Formula & Space group & System & Method & Remark & Result \\
\hline
Ir$_2$V$_6$TiZr$_3$ & R3m, rhombohedral & - & PET-MAD-S 1.6 (machine-learned potential) & - & polycrystalline shear wave velocity 2.509 km s⁻¹; Debye temperature from elastic constants 330.5 K \\
Au$_3$Mg$_2$Ca & P4/mmm, tetragonal & - & LDA & - & density of states within about 0.4 eV of the Fermi energy 0.379 states/eV per atom \\
Cu2HgSiSeTe3 & Cm & - & HSE06 & - & enthalpy of formation -0.3 eV/atom \\
Ba2LaRh & P4/nmm & - & r2SCAN & - & cell volume per atom 43 Å3/atom \\
V$_2$Ta$_3$Hf$_2$C$_7$ & R3m, rhombohedral & carbon-site phosphorus (P$_{\mathrm{C}}$) (site 3 of 7), 4.76% P & mBEEF & - & density of states within about 0.4 eV of the Fermi energy 0.321 states/eV per atom \\
(11$\bar{2}$0)-oriented Cd$_4$Se$_3$Te surface & R3m, rhombohedral & 8.7 Å film & HISS & - & theoretical band gap E$_g$ 2.4 eV \\
(100)-oriented Sr₂CoTcO₆ surface & No. 87 & 8.2 Å film & PBEsol & not the ground state & electron work function 4.5 eV \\
Bi$_2$Ge$_3$O$_9$ & P6$_3$/m, hexagonal & oxygen-site phosphorus (PO) (next to 1 Ge), 1 in 18 & TASK & - & total spin magnetic moment of the cell 0.999 Bohr magnetons; largest local spin magnetic moment μ$_{spin}$ 0.392 Bohr magnetons \\
Mn23C6 & Fm-3m & Cu substituting for Mn (12-fold site), 1 in 23 & PBEsol+DMFT & - & largest lasting magnetic moment of any d shell in the paramagnetic regime 1.154 Bohr magnetons; maximum equal-time d-shell moment 2.446 Bohr magnetons \\
Ca6Mg2N & Fm-3m & neutral Ca vacancy, 36-atom cell, from the pure elements & PBEsol & - & energy of formation 1.4 eV \\
Cr2CoGaO6 & R3 & Cd substituting for Co, 1 in 4 & AM05 & - & total spin magnetic moment of the cell 23 Bohr magnetons; largest local spin magnetic moment μ$_{spin}$ 2.697 Bohr magnetons \\
(110)-oriented SnSeTe surface & C2/m, monoclinic & 7.6 Å film & v2-sregTM & - & theoretical band gap E$_g$ 0.0 eV \\